Computed values

| Crystal | System | Method | Remark | Result |
|---|---|---|---|---|
| gaseous LaCl2 | name: lanthanum dichloride | PBE0-D3(BJ)//ωB97X-D3(BJ) | - | ionization energy without geometry relaxation 6.06 eV |
| gaseous acac | name: the neutral radical of the acetylacetonato ligand | B2GP-PLYP-D3(BJ)//ωB97X-D3(BJ) | not checked against measurements | ionization energy without geometry relaxation 9.87 eV; adiabatic ionization energy (AIE) including structural rearrangement of the cation 8.32 eV; electron affinity at the fixed neutral geometry 2.53 eV; vertical detachment energy of the anion 3.09 eV |
| gaseous IrS3 | name: iridium trisulfide | PBE0-D3(BJ)//ωB97X-D3(BJ) | not checked against measurements; the double hybrid and the other functionals disagree | ionization energy without geometry relaxation 8.83 eV |
| gaseous InMe2(dmae) | name: (2-dimethylaminoethoxo)dimethylindium | ωB97M-V//ωB97X-D3(BJ) | not checked against measurements | ionization energy without geometry relaxation 8.25 eV; adiabatic ionisation energy 7.79 eV |
| gaseous HfF3(OH) | name: trifluoro(hydroxo)hafnium | B2GP-PLYP-D3(BJ)//ωB97X-D3(BJ) | not checked against measurements | ionization energy without geometry relaxation 12.99 eV; adiabatic ionisation energy 12.03 eV; EA (adiabatic) 0.03 eV; vertical detachment energy of the anion 1.81 eV |
| gaseous SnH2(CO) | name: carbonyldihydridotin | ωB97M-V//ωB97X-D3(BJ) | not checked against measurements | ionization energy without geometry relaxation 8.60 eV; adiabatic ionisation energy 8.15 eV; EA (adiabatic) 0.72 eV; vertical detachment energy of the anion 1.24 eV |
| gaseous PdH(acac) | name: (acetylacetonato)hydridopalladium | B2GP-PLYP-D3(BJ)//ωB97X-D3(BJ) | not checked against measurements | ionization energy without geometry relaxation 8.57 eV; adiabatic ionization energy (AIE) including structural rearrangement of the cation 6.66 eV; electron affinity at the fixed neutral geometry 1.23 eV; EA (adiabatic) 1.62 eV; vertical detachment energy of the anion 2.30 eV |
| gaseous Te(SH) | name: (sulfanyl)tellurium | r2SCAN-D4//ωB97X-D3(BJ) | not checked against measurements | ionization energy without geometry relaxation 8.48 eV; electron affinity at the fixed neutral geometry 1.77 eV; EA (adiabatic) 1.91 eV; vertical detachment energy of the anion 1.92 eV |
| gaseous PO(OMe) | name: methoxooxophosphorus | B2GP-PLYP-D3(BJ)//ωB97X-D3(BJ) | not checked against measurements | ionization energy without geometry relaxation 10.94 eV; adiabatic ionisation energy 10.41 eV; EA (adiabatic) 0.23 eV; vertical detachment energy of the anion 0.66 eV |
| gaseous CdMe2 | name: dimethylcadmium | PBE0-D3(BJ)//ωB97X-D3(BJ) | - | ionization energy without geometry relaxation 8.87 eV |
| gaseous Te(NH2)2 | name: diamidotellurium | ωB97M-V//ωB97X-D3(BJ) | not checked against measurements | ionization energy without geometry relaxation 8.32 eV; adiabatic ionisation energy 7.77 eV; EA (adiabatic) 0.16 eV; vertical detachment energy of the anion 1.59 eV |
| gaseous Y(SH)2 | name: bis(sulfanyl)yttrium | CCSD(T)//ωB97X-D3(BJ) | not checked against measurements | ionization energy without geometry relaxation 6.45 eV; adiabatic ionisation energy 6.27 eV; electron affinity at the fixed neutral geometry 1.51 eV; EA (adiabatic) 1.63 eV; vertical detachment energy of the anion 1.64 eV |
| gaseous ScMe | name: methylscandium | B2GP-PLYP-D3(BJ)//ωB97X-D3(BJ) | not checked against measurements; not a one-electron transition, so may not be a spectrum's first strong band | ionization energy without geometry relaxation 6.21 eV |
| gaseous LaCl2Br | name: bromodichlorolanthanum | PBE0-D3(BJ)//ωB97X-D3(BJ) | - | ionization energy without geometry relaxation 10.31 eV |
| gaseous ZrPhCl3 | name: trichloro(phenyl)zirconium | PBE0-D3(BJ)//ωB97X-D3(BJ) | not checked against measurements | ionization energy without geometry relaxation 9.39 eV; adiabatic ionisation energy 8.77 eV; electron affinity at the fixed neutral geometry 1.13 eV; EA (adiabatic) 1.41 eV; vertical detachment energy of the anion 1.85 eV |
| gaseous CF3CH2CHF2 | name: 1,1,1,3,3-pentafluoropropane | PBE0-D3(BJ)//ωB97X-D3(BJ) | - | ionization energy without geometry relaxation 12.67 eV |